{"formula": "intergranular diffusion of Al along the Σ5 (001) twist grain boundary of fcc Cu", "xc": "RPBE", "remark": "the same calculation in r2SCAN missed its lab check", "substitutional Al energy relative to the most stable Al site there [eV]": 0.00, "energy of the Al_Cu–V_Cu pair relative to the most stable Al state there [eV]": 0.46}